r2SCAN+rVV10 run on Ca5Au2Sb in I4/mcm finished: elongation of the equilibrium shape = 1, flatness of the equilibrium shape = 1.14, share of the equilibrium shape on its main form of face = 20 %, mean surface energy of the equilibrium shape = 0.774 J/m², formation energy of a 5 nm particle = -0.656 eV per atom, sphericity of the equilibrium shape = 0.98